Computed values

amorphous InGaZnO₄ (a-InGaZnO₄), O atom (neighbours Ga at 1.90 Å (which has 3 O), Ga at 1.94 Å (4 O), Zn at 2.12 Å (3 O), In at 2.27 Å (6 O); 2.58 Å from the defect) at an O vacancy holding two H (charge 0; as two H on metals; the missing O was bonded to 2 Ga and 1 Zn; nearest metals Ga at 1.7 Å, Ga at 1.9 Å, Zn at 2.0 Å, Zn at 3.8 Å and In at 3.9 Å) by HSE06 on r2SCAN geometries (remark: such values missed their lab check; a learned potential made the glass) → nuclear quadrupole coupling constant C_Q of ¹⁷O 4.25 MHz, asymmetry η_Q of the quadrupole coupling tensor 0.79